Simulation summary

compound & case & functional & bond-breaking C···H distance [angstrom] & Mayer bond order of the breaking C–H bond & distance between the C and H atoms of the bond being made [angstrom] & Mayer bond order of the forming C-H bond \\
\hline
the transition state of the gas-phase abstraction Pt(CH3)2(CO)2 + CH3 → Pt(CH2)(CH3)(CO)2 + CH4 & doublet path & ωB97X-D3(BJ) & 1.30 & 0.57 & 1.40 & 0.48 \\